At the DFT (r2SCAN) level, TbIrSn (space group P-62m) shows a theoretical density of 12.31 g/cm^3, a decomposition energy (negative if stable) of -70 meV per atom and a Fermi-level density of states of 0.76 per eV per atom.
At the DFT (r2SCAN) level, LuPt₂In (space group Fm-3m) shows a theoretical density of 15.18 g/cm^3, a decomposition energy (negative if stable) of 40 meV per atom, an E_coh of 5.54 eV per atom and a Fermi-level density of states of 0.40 per eV per atom.
According to DFT (r2SCAN), CaLaPtGe (space group Amm2) has a theoretical density of 7.32 g/cm^3, a decomposition energy (negative if stable) of 63 meV per atom, an E_coh of 4.88 eV per atom and a Fermi-level density of states of 0.48 per eV per atom.
At the DFT (r2SCAN) level, Ti₂Hg₄N (space group P-3m1) shows a theoretical density of 12.17 g/cm^3, an E_coh of 2.89 eV per atom and a Fermi-level density of states of 0.44 per eV per atom.
At the r2SCAN+rVV10 level, CaCuP (space group P63/mmc) shows a theoretical density of 4.11 g/cm^3, a decomposition energy (negative if stable) of -125 meV per atom, an E_coh of 4.30 eV per atom and a Fermi-level density of states of 0.04 per eV per atom.
According to DFT (r2SCAN), La₂Ru₂Pb (space group Cmmm) (treated as non-magnetic) has a theoretical density of 8.79 g/cm^3, an E_coh of 5.02 eV per atom and a Fermi-level density of states of 0.921 per eV per atom.
At the r2SCAN+rVV10 level, BaCaSbH (space group P4/nmm) shows a theoretical density of 4.58 g/cm^3, a decomposition energy (negative if stable) of 4 meV per atom and an E_coh of 3.47 eV per atom.
At the DFT (r2SCAN) level, Pb₃Mg₄TiO₁₂ (space group R3) shows a theoretical density of 6.88 g/cm^3, a decomposition energy (negative if stable) of 27 meV per atom and an E_coh of 4.83 eV per atom.
At the DFT (r2SCAN) level, BaLa₂Al₂Si₂ (space group Immm) shows a theoretical density of 4.50 g/cm^3, a decomposition energy (negative if stable) of 87 meV per atom, an E_coh of 4.34 eV per atom and a Fermi-level density of states of 0.58 per eV per atom.
According to r2SCAN+rVV10, Zn₃S₂F₂ (space group C2/c) has a theoretical density of 4.35 g/cm^3 and an E_coh of 3.49 eV per atom.
At the DFT (PBE) level, CsSr₄Pt₂Ag₂ (space group Immm) shows a theoretical density of 5.59 g/cm^3, a decomposition energy (negative if stable) of 42 meV per atom, an E_coh of 3.06 eV per atom and a Fermi-level density of states of 0.46 per eV per atom.
At the DFT (r2SCAN) level, AcPdAlSi2 (space group I4mm) shows a theoretical density of 6.89 g/cm^3, an E_coh of 4.78 eV per atom and a Fermi-level density of states of 0.366 per eV per atom.
At the DFT (r2SCAN) level, bct ErRh₄B₄ shows a theoretical density of 9.98 g/cm^3, a decomposition energy (negative if stable) of 21 meV per atom and a Fermi-level density of states of 0.52 per eV per atom.
At the DFT (r2SCAN) level, HoWSiB₂ (space group P2₁/m) shows a theoretical density of 10.22 g/cm^3, a decomposition energy (negative if stable) of 51 meV per atom and a Fermi-level density of states of 0.30 per eV per atom.
According to r2SCAN+rVV10, BaGaGeH (space group P3m1) has a theoretical density of 5.57 g/cm^3 and an E_coh of 3.55 eV per atom.
At the DFT (r2SCAN) level, LaZrSi (space group P4/nmm) shows a theoretical density of 5.64 g/cm^3, an E_coh of 5.41 eV per atom and a Fermi-level density of states of 0.797 per eV per atom.